{"compound": "amorphous SiO_x (x = 1.5) in a supercell of composition Si44O66", "system": "reaction Si-Si + HF → Si-F + H-Si of one molecule with one Si-Si bond, at one 2.34 Å bond picked as typical, with the attacked Si bonded to 2 O and 2 Si, and the leaving Si to 4 Si at angles of 96°, 97° and 104° to the bond", "method": "r2SCAN+rVV10", "remark": "this method missed its lab check on reaction energies; the glass is a bond-switching model", "energy of the product minus that of the free molecule plus the empty glass [eV]": -0.85}